{"compound": "amorphous In-Ga-Zn oxide (In:Ga:Zn = 10:1:1)", "system": "In atom (bonded to 5 O; to 6 O without the defect; 2.23 Å from the defect) at an O vacancy (charge +2; the missing O was bonded to 3 In and 1 Zn; nearest metals In at 2.0 Å, Zn at 2.2 Å, In at 2.2 Å, In at 2.9 Å and Zn at 3.1 Å)", "method": "HSE06 on r²SCAN geometries", "remark": "such values missed their lab check, which had only other elements; a learned potential made the glass; includes a lasting rearrangement of the glass", "C_Q (e²qQ/h) of ¹¹⁵In [MHz]": 126}